- Cu3AgN4C4O4 in P-1: HSE06+D3(BJ) (remark: doubtful: it includes the strain energy of another functional's geometry) energy of mixing from AgNCO and CuNCO in the Cmcm structure 0.166 meV/atom
- MgCd3Sn2O8 in Pm, neutral Cd-on-Mg antisite, 56-atom cell: HSE06 hybrid DFT computed widest gap near the Fermi level 2.484 eV, computed gap between filled and empty levels 2.484 eV
- RbLiCrO4 in P63, Pt substituting for Li, 1 in 6: r2SCAN+rVV10 substitution energy 5.1 eV
- wolframite-type InVO4 in P2/c, Ni substituting for V, 1 in 4: r2SCAN meta-GGA net spin moment of the cell 1 μB, largest spin moment on one atom 0.339 μB
- BaCaZn in I4mm, (110) surface, 13.6 Å film: HSE06 hybrid DFT (remark: doubtful: it includes the strain energy of another functional's geometry) surface energy 0.4 J/m2
- (10-11)-oriented RhPt4 surface in R-3m, 7.1 Å thick film: r2SCAN+rVV10+SOC work function 5.6 eV
- V2OH2F2 in C2/c: r2SCAN+rVV10 formation energy -1.8 eV/atom
- Ti5Nb3CN7 in Cm: HSE06 hybrid DFT density of states within about 0.4 eV of the Fermi level 0.307 states/eV per atom
- (010)-oriented NbNiGe surface in Pnma, 3.7 Å thick film: r2SCAN meta-GGA density of states within about 0.2 eV of the Fermi level 0.972 states/eV per atom
- Ga2AlP3 in Pm: r2SCAN meta-GGA lattice constant a 6.689 Å, lattice constant b 3.862 Å, lattice constant c 9.459 Å
- MnCo5Ni4 in Pmmm: MEAM (force field) shear modulus (Hill average) 85.93 GPa, Young's modulus (Hill average) 225.3 GPa, highest zone-centre vibration of the computed cell 307.3 cm⁻¹, Poisson's ratio (Hill average) 0.311, longitudinal speed of sound in a polycrystal 5.982 km/s, transverse speed of sound in a polycrystal 3.135 km/s
- RbTlIn2Cl4 in P2/m, cesium replacing rubidium, 1/4 substitution: HSE06 hybrid DFT substitution energy 0.0 eV